Calculated properties

| formula | space group | theory | mean distance between the lanthanum site and the 8 closest atoms [Å] |
|---|---|---|---|
| LaGa2AlSb4 | C2/m | r²SCAN | 3.245 |